DFT results

r2SCAN with HSE06 band edges run on C (carbon) in Fd-3m, Ruᵢ center, in the growth that favours it most, with chemical potentials relative to the elements of 0 eV for Ru (remark: a lower state may be missing; not checked against measurements) finished: E_form at the VBM (q = -2) = 29.48 eV
hybrid DFT (HSE06) run on LiNbO3-type lithium metatantalate, Moᵢ center, with the pure elements as reservoirs (remark: a lower state may be missing; an unsure finite-size correction; the guest may have taken a host atom's site; a hybrid suits this metal reservoir poorly; not checked against measurements) finished: E_form at the VBM (q = +6) = -16.95 eV
hybrid DFT (HSE06) run on zinc-blende aluminum monophosphide, Cᵢ center, with the pure elements as reservoirs (remark: a lower state may be missing; not checked against measurements) finished: E_form at the VBM (q = -2) = 8.46 eV
r2SCAN with HSE06 band edges run on AlAs (aluminium arsenide), Oᵢ center, in the growth that favours it most, with chemical potentials relative to the elements of -4.68 eV for O (remark: a lower state may be missing; not checked against measurements) finished: E_form at the VBM (q = 0) = 3.10 eV, E_form at the VBM (q = -1) = 4.72 eV, E_form at the VBM (q = -2) = 5.20 eV, defect formation energy E^f for a mid-gap Fermi level = 3.10 eV
r2SCAN with HSE06 band edges run on hexagonal moly disilicide, Taᵢ center, in the growth that favours it most, with chemical potentials relative to the elements of -0.81 eV for Ta (remark: an unsure finite-size correction; a lower state may be missing; the guest may have taken a host atom's site; not checked against measurements) finished: E_form at the VBM (q = +1) = 9.03 eV, E_form at the VBM (q = -1) = 9.64 eV, defect formation energy E^f for a mid-gap Fermi level = 9.30 eV
r2SCAN with HSE06 band edges run on rutile TiO2 in P42/mnm, Si on O's site, in the growth that favours it most, with chemical potentials relative to the elements of -1.65 eV for Si and -3.71 eV for O (remark: not checked against measurements) finished: E_form at the VBM (q = +4) = -9.16 eV, E_form at the VBM (q = +3) = -5.94 eV
r2SCAN with HSE06 band edges run on anosovite-type tritantalum pentanitride, Ruᵢ center, in the growth that favours it most, with chemical potentials relative to the elements of 0 eV for Ru (remark: a lower state may be missing; not checked against measurements) finished: E_form at the VBM (q = +4) = -2.56 eV, E_form at the VBM (q = +3) = -1.87 eV, E_form at the VBM (q = +2) = -1.26 eV, E_form at the VBM (q = +1) = 0.01 eV, E_form at the VBM (q = 0) = 1.86 eV, E_form at the VBM (q = -1) = 4.34 eV
hybrid DFT (HSE06) run on ordered Hf₀.₅Zr₀.₅O₂ in P-1, As(O) center, an ordered alloy, on the 2i site with 1 Hf + 2 Zr + 1 O neighbours at a mean 2.20 Å, with the pure elements as reservoirs (remark: an unsure finite-size correction; not checked against measurements) finished: E_form at the VBM (q = +5) = -4.22 eV
r2SCAN with HSE06 band edges run on bixbyite indium sesquioxide, Liᵢ center, in the growth that favours it most, with chemical potentials relative to the elements of -1.64 eV for Li (remark: a lower state may be missing; not checked against measurements) finished: E_form at the VBM (q = +1) = -2.13 eV, defect formation energy E^f for a mid-gap Fermi level = -0.82 eV
r2SCAN with HSE06 band edges run on GeSi3 in P-4m2, Zr on Ge's site, an ordered alloy, in the growth that favours it most, with chemical potentials relative to the elements of -1.99 eV for Zr and 0 eV for Ge (remark: the defect may not keep this charge in a larger cell; not checked against measurements) finished: E_form at the VBM (q = +1) = 4.45 eV, E_form at the VBM (q = -1) = 5.64 eV
r2SCAN with HSE06 band edges run on YAG (yttrium aluminium garnet), Wᵢ center, in the growth that favours it most, with chemical potentials relative to the elements of 0 eV for W (remark: a lower state may be missing; an unsure finite-size correction; not checked against measurements) finished: E_form at the VBM (q = +6) = -9.37 eV, E_form at the VBM (q = +5) = -7.98 eV, E_form at the VBM (q = +4) = -6.00 eV, E_form at the VBM (q = +3) = -2.75 eV, defect formation energy E^f for a mid-gap Fermi level = 6.50 eV
r2SCAN with HSE06 band edges run on alpha-trisilicon tetranitride in P31c, Fe(Si) center, on the 6c site with 4 N neighbours at a mean 1.74 Å, in the growth that favours it most, with chemical potentials relative to the elements of 0 eV for Fe and -1.6 eV for Si (remark: not converged with the cell's size; not checked against measurements) finished: E_form at the VBM (q = +2) = 2.44 eV
r2SCAN with HSE06 band edges + a hydrogenic model with r2SCAN's band mass run on zinc-blende cadmium(II) sulfide, F(S) center, in the growth that favours it most, with chemical potentials relative to the elements of -3.75 eV for F and -1.61 eV for S (remark: not converged with the cell's size; not checked against measurements) finished: E_form at the VBM (q = 0) = 1.38 eV
r2SCAN with HSE06 band edges run on CuAu-ordered GaAlAs2 in P-4m2, Fe on Ga's site, an ordered alloy, in the growth that favours it most, with chemical potentials relative to the elements of 0 eV for Fe and -0.69 eV for Ga (remark: not checked against measurements) finished: E_form at the VBM (q = 0) = 0.94 eV, E_form at the VBM (q = -1) = 1.85 eV, E_form at the VBM (q = -2) = 3.86 eV, defect formation energy E^f for a mid-gap Fermi level = 0.93 eV
r2SCAN with HSE06 band edges run on ZnSe (zinc monoselenide), Feᵢ center, in the growth that favours it most, with chemical potentials relative to the elements of 0 eV for Fe (remark: a lower state may be missing; an unsure finite-size correction; not checked against measurements) finished: E_form at the VBM (q = +3) = 0.10 eV
r2SCAN+rVV10 with HSE06 band edges run on molybdenite (molybdenum(IV) sulfide) in P6₃/mmc, Ti(Mo) center, in the growth that favours it most, with chemical potentials relative to the elements of -3.15 eV for Ti and -1.56 eV for Mo (remark: not checked against measurements) finished: E_form at the VBM (q = -1) = 1.42 eV, E_form at the VBM (q = -2) = 2.30 eV, defect formation energy E^f for a mid-gap Fermi level = 0.68 eV
r2SCAN with HSE06 band edges + a polaron self-interaction correction run on β-Ga2O3 in C2/m, K on Ga's site, on the 4i site with 6 O neighbours at a mean 2.00 Å, in the growth that favours it most, with chemical potentials relative to the elements of -2.65 eV for K and -3.57 eV for Ga (remark: a lower state may be missing; not converged with the cell's size; not checked against measurements) finished: E_form at the VBM (q = -1) = 7.41 eV
hybrid DFT (HSE06) run on YAl₃N₄ in Cm, Co(Al) center, an ordered alloy, on the 2a site with 4 N neighbours at a mean 1.96 Å, with the pure elements as reservoirs (remark: a hybrid suits this metal reservoir poorly; not checked against measurements) finished: E_form at the VBM (q = -3) = 12.18 eV
r2SCAN with HSE06 band edges run on ordered Sc₀.₁₂₅Al₀.₈₇₅N in Cm, Taᵢ center, an ordered alloy, in the growth that favours it most, with chemical potentials relative to the elements of -0.43 eV for Ta (remark: a lower state may be missing; the host itself is unstable; the chemical potentials are unsure; not checked against measurements) finished: E_form at the VBM (q = +2) = 2.50 eV, E_form at the VBM (q = +1) = 5.99 eV, E_form at the VBM (q = 0) = 10.11 eV, E_form at the VBM (q = -2) = 19.27 eV, E_form at the VBM (q = -3) = 25.16 eV
hybrid DFT (HSE06) run on HfSiO₄ (hafnium(IV) silicate) in I4₁/amd, Cᵢ center, with the pure elements as reservoirs (remark: a lower state may be missing; not checked against measurements) finished: E_form at the VBM (q = -2) = 16.00 eV
r2SCAN with HSE06 band edges run on alpha-TeO2 in P41212, interstitial Al, in the growth that favours it most, with chemical potentials relative to the elements of -5.97 eV for Al (remark: a lower state may be missing; not checked against measurements) finished: E_form at the VBM (q = +3) = -3.09 eV, E_form at the VBM (q = +2) = -0.62 eV, E_form at the VBM (q = +1) = 1.42 eV, defect formation energy E^f for a mid-gap Fermi level = 3.16 eV
r2SCAN with HSE06 band edges + a hydrogenic model with r2SCAN's band mass run on ZnO (zinc monoxide), La(Zn) center, in the growth that favours it most, with chemical potentials relative to the elements of -4.26 eV for La and 0 eV for Zn (remark: not converged with the cell's size; not checked against measurements) finished: E_form at the VBM (q = 0) = 1.20 eV
r2SCAN with HSE06 band edges run on wurtzite BeO in P63mc, Ti on Be's site, in the growth that favours it most, with chemical potentials relative to the elements of -0.35 eV for Ti and -0.67 eV for Be (remark: not checked against measurements) finished: E_form at the VBM (q = +2) = -5.27 eV, E_form at the VBM (q = +1) = -1.57 eV, E_form at the VBM (q = 0) = 3.99 eV, E_form at the VBM (q = -1) = 12.22 eV, E_form at the VBM (q = -2) = 21.25 eV, defect formation energy E^f for a mid-gap Fermi level = 3.21 eV
r2SCAN+rVV10 with HSE06 band edges run on tungstenite (tungsten(IV) sulfide) in P6₃/mmc, As(W) center, in the growth that favours it most, with chemical potentials relative to the elements of -0.43 eV for As and -2.74 eV for W (remark: not checked against measurements) finished: E_form at the VBM (q = +1) = 3.35 eV, E_form at the VBM (q = 0) = 3.28 eV, E_form at the VBM (q = -1) = 3.70 eV, defect formation energy E^f for a mid-gap Fermi level = 2.91 eV
r2SCAN with HSE06 band edges run on ordered In₀.₁₂₅Al₀.₈₇₅N in Cm, Znᵢ center, an ordered alloy, with chemical potentials relative to the elements of -0.03 eV for Zn (remark: a lower state may be missing; not checked against measurements) finished: E_form at the VBM (q = +2) = -0.42 eV, E_form at the VBM (q = 0) = 7.03 eV, defect formation energy E^f for a mid-gap Fermi level = 4.11 eV
r2SCAN with HSE06 band edges run on rhombohedral lithium metaniobate in R3c, Pᵢ center, in the growth that favours it most, with chemical potentials relative to the elements of -0.66 eV for P (remark: a lower state may be missing; not checked against measurements) finished: E_form at the VBM (q = +4) = -11.41 eV, E_form at the VBM (q = +3) = -9.21 eV
hybrid DFT (HSE06) run on AlN (aluminium nitride), Ruᵢ center, with the pure elements as reservoirs (remark: a lower state may be missing; not converged with the cell's size; a hybrid suits this metal reservoir poorly; not checked against measurements) finished: E_form at the VBM (q = -2) = 17.96 eV
r2SCAN with HSE06 band edges + a polaron self-interaction correction run on rutile germanium oxide, Zr(Ge) center, in the growth that favours it most, with chemical potentials relative to the elements of -5.92 eV for Zr and 0 eV for Ge (remark: not checked against measurements) finished: E_form at the VBM (q = +1) = 1.51 eV
r2SCAN with HSE06 band edges run on cubic boron monoarsenide in F-43m, W(B) center, in the growth that favours it most, with chemical potentials relative to the elements of -0.61 eV for W and -0.24 eV for B (remark: the defect may not keep this charge in a larger cell; an unsure finite-size correction; not checked against measurements) finished: E_form at the VBM (q = -3) = 11.43 eV
r2SCAN+rVV10 with HSE06 band edges run on 2H-MoSe2 in P63/mmc, Ta on Mo's site, in the growth that favours it most, with chemical potentials relative to the elements of -2.42 eV for Ta and -1.85 eV for Mo (remark: not checked against measurements) finished: E_form at the VBM (q = -1) = 0.37 eV, defect formation energy E^f for a mid-gap Fermi level = -0.32 eV
r2SCAN with HSE06 band edges run on rutile magnesium difluoride, Mo(Mg) center, in the growth that favours it most, with chemical potentials relative to the elements of 0 eV for Mo and -4.57 eV for Mg (remark: not checked against measurements) finished: E_form at the VBM (q = +1) = -4.56 eV, E_form at the VBM (q = 0) = 2.58 eV, E_form at the VBM (q = -1) = 12.02 eV, E_form at the VBM (q = -2) = 21.20 eV, defect formation energy E^f for a mid-gap Fermi level = 0.17 eV
hybrid DFT (HSE06) run on WO3 in P21/c, B on O's site, on the 4e site with 2 W neighbours at a mean 1.91 Å, with the pure elements as reservoirs (remark: a lower state may be missing; not checked against measurements) finished: E_form at the VBM (q = +4) = -9.73 eV